Simulation summary

Compound  System  Functional  Remark  Result
amorphous SiO2 with 1.4 free OH per nm²  etch step (*O)SiF3 + HF(g) + HF(g) → *OH + HF(g) + SiF4(g) (HF breaking the last Si-O back bond, with a second HF as the proton's relay; once the site has reacted with 2 HF), at the Si that starts bonded to F at 1.56, F at 1.57, F at 1.58 and O at 1.59 Å, whose 1.59 Å bond breaks, 1.45 nm² cell  transition-state theory on r²SCAN+rVV10  this method missed its lab check on barriers; a higher saddle may lie on the way; one patch of a glass that a learned potential made; one site of one small amorphous model; the products lie above the transition state; the surface is metastable, as it has a lower form  log10 of the rate constant of crossing the barrier in s⁻¹ (from the adsorbed state, 25 °C) -3.1; log10 of the rate constant of crossing the barrier in s⁻¹ (from the adsorbed state, 250 °C) 3.1; log10 of the rate constant of crossing the barrier in s⁻¹ (from the adsorbed state, 600 °C) 6.4
NH₂/NH-terminated β-Si₃N₄(0001) (6.0 and 6.0 nm⁻², respectively)  reaction Al-N-H* + TaCl5 → Al-N-TaCl4* + HCl (next cycle's ligand exchange; following N-H* + AlMe3 → N-AlMe2* + CH4 and then N-AlMe2* + NH3 → N-AlMe(NH2)* + CH4 and then N-AlMe(NH2)* + NH3 → N-Al(NH2)2* + CH4; the grafted Al is bonded to one N and two NH2 of the surface), 1.50 nm² surface cell  transition-state theory on rev-vdW-DF2//r²SCAN+rVV10  r2SCAN+rVV10 missed its lab check on barriers; a higher saddle may lie on the way; other bonds change too; the products lie above the transition state  log10 of the rate constant of crossing the barrier in s⁻¹ (from the adsorbed state, 100 °C) 2.9; log10 of the rate constant of crossing the barrier in s⁻¹ (from the adsorbed state, 200 °C) 5.2; log10 of the rate constant of crossing the barrier in s⁻¹ (from the adsorbed state, 300 °C) 6.7; log10 of the rate constant of crossing the barrier in s⁻¹ (from the adsorbed state, 400 °C) 7.8
Ge(111), with one H on each top Ge atom  etch step (*Ge)2Ge(OH)2 + H2O(g) + H2O(g) → (*Ge)Ge(OH)3 + *GeH + H2O(g) (H2O breaking the Ge-Ge back bond, with a second H2O as the proton's relay; once the site has reacted with 1 H2O), 1.25 nm² cell  transition-state theory on HSE06-D3(BJ)//r²SCAN+rVV10  r2SCAN+rVV10 missed its lab check on barriers  log10 of the rate constant of crossing the barrier in s⁻¹ (from the adsorbed state, 25 °C) -20.3; log10 of the rate constant of crossing the barrier in s⁻¹ (from the adsorbed state, 250 °C) -6.5; log10 of the rate constant of crossing the barrier in s⁻¹ (from the adsorbed state, 600 °C) 0.8
Si(100)-(2×1), with one H on each dimer atom  reaction Si-H* + La(iPrCp)3 → Si-La(iPrCp)2* + iPrCpH (ligand exchange on a hydrogen-ended surface), 1.18 nm² cell  transition-state theory on r²SCAN+rVV10  not checked against measurements; crowded by its periodic images; the products lie above the transition state  log10 of the rate constant of crossing the barrier in s⁻¹ (from the adsorbed state, 100 °C) -2.8; log10 of the rate constant of crossing the barrier in s⁻¹ (from the adsorbed state, 200 °C) 0.5; log10 of the rate constant of crossing the barrier in s⁻¹ (from the adsorbed state, 300 °C) 2.7; log10 of the rate constant of crossing the barrier in s⁻¹ (from the adsorbed state, 400 °C) 4.2
hydroxylated wurtzite ZnO(101̄0) with 3.0 terminal OH, 3.0 bridging OH and 3.0 H₂O per nm²  reaction O-H* + AlMe3 → O-AlMe2* + CH4 (first ligand exchange), surface cell area 1.34 nm²  transition-state theory on HSE06-D3(BJ)//r²SCAN+rVV10  r2SCAN+rVV10 missed its lab check on barriers  log10 of the rate constant of crossing the barrier in s⁻¹ (from the adsorbed state, 100 °C) 6.3; log10 of the rate constant of crossing the barrier in s⁻¹ (from the adsorbed state, 200 °C) 7.8; log10 of the rate constant of crossing the barrier in s⁻¹ (from the adsorbed state, 300 °C) 8.8; log10 of the rate constant of crossing the barrier in s⁻¹ (from the adsorbed state, 400 °C) 9.4
bare InN(0001)-2×2 surface with In adatoms  reaction NH3(g) → NH2* + H* (dissociative adsorption; NH2 goes to the In rest atom and H to the In adatom) at an adatom and the nearest rest atom (bare In and bare In), surface cell area 1.30 nm²  transition-state theory on RPBE//r²SCAN+rVV10  r2SCAN+rVV10 missed its lab check on barriers; the path was followed in a higher electronic state  log10 of the rate constant of crossing the barrier in s⁻¹ (from the adsorbed state, 400 °C) 2.7; log10 of the rate constant of crossing the barrier in s⁻¹ (from the adsorbed state, 550 °C) 4.5; log10 of the rate constant of crossing the barrier in s⁻¹ (from the adsorbed state, 700 °C) 5.7
Si(110) slab with the remaining surface sites capped by H atoms  reaction I* + H* → HI(g) (recombinative desorption) at two bonded surface atoms (Si-I and Ge-H), 1.25 nm² surface cell  transition-state theory on RPBE//r²SCAN+rVV10  r2SCAN+rVV10 missed its lab check on barriers; the saddle may be that of another motion  log10 of the rate constant of crossing the barrier in s⁻¹ (400 °C) -0.7; log10 of the rate constant of crossing the barrier in s⁻¹ (600 °C) 2.5; log10 of the rate constant of crossing the barrier in s⁻¹ (800 °C) 4.6; log10 of the rate constant of crossing the barrier in s⁻¹ (1000 °C) 5.9
(001) surface of monoclinic HfO₂, hydroxylated with 7.6 bridging OH per nm²  reaction O-H* + O-Ta(NtBu)(NEt2)2* → (O)2Ta(NtBu)(NEt2)* + HNEt2 (later ligand exchange; following O-H* + Ta(NtBu)(NEt2)3 → O-Ta(NtBu)(NEt2)2* + HNEt2; the grafted Ta is bonded to two O and one OH of the surface), 1.06 nm² surface cell  transition-state theory on HSE06-D3(BJ)//r²SCAN+rVV10  r2SCAN+rVV10 missed its lab check on barriers; the products lie above the transition state  log10 of the rate constant of crossing the barrier in s⁻¹ (100 °C) -1.2; log10 of the rate constant of crossing the barrier in s⁻¹ (200 °C) 1.8; log10 of the rate constant of crossing the barrier in s⁻¹ (300 °C) 3.7; log10 of the rate constant of crossing the barrier in s⁻¹ (400 °C) 5.1